Computed values

According to rSCAN, Ta₂NbGe₆ (C222) (remark: doubtful: it includes the strain energy of another functional's geometry) has a TaGe₂–NbGe₂ mixing energy (P6222 endmembers as reference) of -1.184 meV per atom.